DFT results

With r2SCAN on HSE06 geometries, we obtain for Ag on Si's site next to interstitial H in diamond cubic Si in Fd-3m (charge 0, spin 1, about C3v symmetry, nucleus: Ag with 1 H at 1.96 Å and 3 Si at 2.43 to 2.44 Å, part of the defect, 2.43 Å from the atom with the most spin) (remark: not fully relaxed) a net spin on the atom (in its Voronoi cell) of 0.246 electrons.
With r2SCAN on HSE06 geometries, we obtain for a complex of sulfur at the carbon position and interstitial fluorine in 4H-SiC in P63mc (4H polytype, charge 0, spin 1/2, on the hexagonal site of C, about Cs symmetry, nucleus: C with 4 Si at 1.88 to 1.89 Å, 3.55 Å from the atom with the most spin, mean of 2 alike) (remark: probably depends on the cell's size) a net spin on the atom (in its Voronoi cell) of 0.005 electrons.
With PBEsol on HSE06 geometries, we obtain for a complex of aluminum at the zirconium position and tungsten at the hafnium position in ordered Hf0.5Zr0.5O2 in Pc (polar orthorhombic phase, Hf and Zr in alternate (001) planes, charge -3, spin 1, about C1 symmetry, nucleus: Zr with 7 O at 2.04 to 2.29 Å, 3.44 Å from the atom with the most spin) a net spin on the atom (in its Voronoi cell) of 0.019 electrons.
Calculations on ruthenium at the aluminum position in wurtzite AlN (charge +2, spin 1/2, about Cs symmetry, nucleus: Ru with 4 N at 1.86 to 1.96 Å, part of the defect and with the most spin) with DD-PBE0 on HSE06 geometries yield a net spin on the atom (in its Voronoi cell) of 0.684 electrons.
With PBEsol on HSE06 geometries, we obtain for a complex of aluminum at the silicon position and yttrium at the zirconium position in ZrSiO4 in I41/amd (charge -1, spin 1/2, about Cs symmetry, nucleus: Al with 4 O at 1.70 to 1.80 Å, part of the defect, 1.8 Å from the atom with the most spin) a net spin on the atom (in its Voronoi cell) of -0.005 electrons.
Calculations on nickel at the lanthanum position in hexagonal La2O3 in P-3m1 (charge 0, spin 3/2, about C3v symmetry, nucleus: Ni with 4 O at 1.86 to 1.94 Å, part of the defect and with the most spin) with DD-PBE0 on HSE06 geometries yield a net spin on the atom (in its Voronoi cell) of 2.056 electrons.
Calculations on a complex of indium at the hafnium position and lanthanum at the hafnium position in baddeleyite-type HfO2 (charge -1, spin 1/2, about C1 symmetry, nucleus: Hf with 7 O at 2.01 to 2.34 Å, 2.17 Å from the atom with the most spin) with HSE06 (remark: this charge is never the stable one) yield a net spin on the atom (in its Voronoi cell) of -0.016 electrons, a net s spin on the atom (in its PAW sphere) of -0.001 electrons, a net p spin on the atom (in its PAW sphere) of -0.001 electrons and a net d spin on the atom (in its PAW sphere) of -0.017 electrons.
With HSE06, we obtain for Cd on Ga's site next to a vacancy of P in zinc-blende GaP in F-43m (charge +1, spin 1/2, about Cs symmetry, nucleus: Ga with 4 P at 2.36 to 2.39 Å, 3.68 Å from the atom with the most spin, mean of 2 alike, the higher in isotropic coupling's size of 2 such) (remark: this charge is never the stable one) a net spin on the atom (in its Voronoi cell) of 0.007 electrons, a net s spin on the atom (in its PAW sphere) of 0.002 electrons, a net p spin on the atom (in its PAW sphere) of 0.004 electrons and a net d spin on the atom (in its PAW sphere) of 0.001 electrons.
Calculations on a complex of a substitutional tin atom and a carbon vacancy in cubic diamond (C) (charge 0, spin 1, about D3d symmetry, nucleus: C with 3 C at 1.51 Å and 1 Sn at 2.09 Å, with the most spin, mean of 6 alike) with r2SCAN on HSE06 geometries yield a net spin on the atom (in its Voronoi cell) of 0.235 electrons.
With r2SCAN on HSE06 geometries, we obtain for Cu on Ge's site in diamond-cubic Ge in Fd-3m (at the measured lattice, charge -1, spin 1, about C3v symmetry, nucleus: Ge with 4 Ge at 2.45 to 2.46 Å, 3.96 Å from the atom with the most spin, mean of 6 alike) (remark: the ground state is unsure; probably depends on the cell's size; sensitive to the k-mesh) a net spin on the atom (in its Voronoi cell) of 0.040 electrons.
With r2SCAN on HSE06 geometries, we obtain for a complex of tin at the gallium position and an arsenic-site vacancy in zincblende GaAs (charge +1, spin 1/2, about Cs symmetry, nucleus: Sn with 3 As at 2.71 to 2.73 Å, part of the defect, 3.32 Å from the atom with the most spin) (remark: this charge is never the stable one) a net spin on the atom (in its Voronoi cell) of 0.082 electrons.
With HSE06, we obtain for a complex of gallium at the tin position and an oxygen-site vacancy in cassiterite (SnO2) (charge +2, spin 1/2, about Cs symmetry, nucleus: Sn with 6 O at 2.04 to 2.08 Å, 4.7 Å from the atom with the most spin) a net spin on the atom (in its Voronoi cell) of 0.000 electrons.
With r2SCAN on HSE06 geometries, we obtain for a complex of magnesium at the indium position and antisite phosphorus on the indium sublattice in zincblende InP (charge 0, spin 1/2, about C1 symmetry, nucleus: In with 4 P at 2.55 to 2.60 Å, 6.38 Å from the atom with the most spin) a net spin on the atom (in its Voronoi cell) of 0.010 electrons.
With DD-PBE0 on HSE06 geometries, we obtain for a complex of titanium at the hafnium position and a silicon-site vacancy in hafnon (HfSiO4) (charge -3, spin 1/2, about Cs symmetry, nucleus: Hf with 8 O at 1.92 to 2.36 Å, 4.5 Å from the atom with the most spin) a net spin on the atom (in its Voronoi cell) of 0.001 electrons.
Calculations on Cd on Ga's site next to Fe on Ga's site in wurtzite GaN in P63mc (charge -1, spin 5/2, about Cs symmetry, nucleus: Fe with 4 N at 1.90 to 1.99 Å, part of the defect and with the most spin) with DD-PBE0 on HSE06 geometries yield a net spin on the atom (in its Voronoi cell) of 4.046 electrons.
With DD-PBE0 on HSE06 geometries, we obtain for gold at the zirconium position in monoclinic ZrO2 (charge -2, spin 1/2, about C1 symmetry, nucleus: Au with 4 O at 2.06 to 2.22 Å, part of the defect and with the most spin) a net spin on the atom (in its Voronoi cell) of 0.538 electrons.
With DD-PBE0 on HSE06 geometries, we obtain for yttrium at the silicon position in zincblende Si0.5Ge0.5 (an ordered alloy, charge 0, spin 1/2, about Cs symmetry, nucleus: Si with 4 Ge at 2.37 to 2.42 Å, 2.37 Å from the atom with the most spin, mean of 2 alike) (remark: sensitive to the k-mesh) a net spin on the atom (in its Voronoi cell) of 0.019 electrons.